Calculated properties

With r2SCAN+rVV10, we obtain for a shorted capacitor of polar (Pca21) Hf0.5Zr0.5O2 (001) on Ti-ended TiN(111) and under Mo(110) (8 cation planes thick, ordered alloy, rock-salt TiN and bcc Mo strained to fit the film, abrupt single-domain model, polarization counted from cubic fluorite, polarized away from the top interface, at the interface that the polarization points away from) (remark: not checked against measurements; the film became distorted at an interface) an areal density of contacts from the film's O to the electrode's Mo of 18.9 per nm², a shortest length of contacts from the film's O to the electrode's Mo of 2.08 Å, a mean length of contacts from the film's O to the electrode's Mo of 2.19 Å, an areal density of contacts from the film's Zr to the electrode's Mo of 13.9 per nm², a shortest length of contacts from the film's Zr to the electrode's Mo of 2.93 Å and a mean length of contacts from the film's Zr to the electrode's Mo of 3.37 Å.